Simulation summary

crystal	space group	case	method	remark	result
2H-gallium monoarsenide	-	neutral vacant arsenic site, arsenic chemical potential at its upper limit	r²SCAN	-	formation energy before geometry optimization 4.02 eV
double perovskite Ba2DySbO6	-	vacant oxygen site, at the chemical potential limit most favorable to the defect	r²SCAN with HSE06 band edges	further charges may be stable	defect formation energy at mid-gap 1.52 eV
Hf3AlN	Cmcm	(010) surface, ending in half a plane of Al over 2 Hf	r²SCAN	-	outward displacement of the outermost Al atoms relative to the slab centre 0.01 Å
MgCdSe2	P3m1	aluminum dopant on a magnesium site	r²SCAN+rVV10 with HSE06 band edges	-	(+/0) donor level above the valence band 2.33 eV; (+/0) donor level below the conduction band 0.04 eV
B2AsP	I-42d	(101) surface plane, outermost layer a half layer of B, subsurface As	r²SCAN	-	mean E_surf 2.11 J/m^2; energy separation of unfilled surface states below the conduction-band bottom 0.57 eV; half the trace of the mean surface stress tensor (tensile positive) 4.4 N/m
Mg2Si2AsP3	C2	vacant silicon site, at the chemical potential limit most favorable to the defect	r²SCAN with HSE06 band edges	further charges may be stable	formation energy (charge +2, Fermi level at VBM) 1.13 eV; formation energy (charge +1, Fermi level at VBM) 1.81 eV; formation energy (charge 0, Fermi level at VBM) 2.63 eV; formation energy (charge -1, Fermi level at VBM) 4.56 eV; formation energy (charge -2, Fermi level at VBM) 6.38 eV; formation energy (charge -3, Fermi level at VBM) 8.71 eV
Cs2GeSe3	C2/m	(001) surface plane, outermost layer a half layer of Se, subsurface CsGe	r²SCAN+rVV10	-	outward displacement of the outermost Se atoms relative to the slab centre -0.17 Å
Ag2InGaTe4	I-4	tin dopant on an indium site	r²SCAN+rVV10 with HSE06 band edges	-	full width at half maximum of the emission band at 300 K for hole capture at charge 0 0.23 eV
BiTaO4	Pnna	(100) surface, ending in 2 O over TaO2, from the bulk band edges	r²SCAN	-	EA 2.9 eV
Gd2S3-type yttrium(III) oxide	-	carbon dopant on an oxygen site, 4c (0.13, 0.25, 0.78)	r²SCAN with HSE06 band edges	further charges may be stable	(4+/+) transition level above the valence band 2.27 eV; (4+/+) transition level below the conduction band 2.00 eV; (+/0) donor level above the valence band 2.82 eV; (+/0) donor level below the conduction band 1.46 eV; (0/-) acceptor level above the valence band 3.16 eV; (0/-) acceptor level below the conduction band 1.12 eV
CaNiH3BP2O10	C2/c	(11-1) surface plane, outermost layer O, subsurface H (out of HO) and BO2, from the bulk band edges	HSE	-	EA 1.6 eV
CH10AlFN2O6P2	Cmcm	sulfur dopant on a nitrogen site	r²SCAN+rVV10 with HSE06 band edges	-	(+/-) transition level above the valence band 4.00 eV; (+/-) transition level below the conduction band 3.34 eV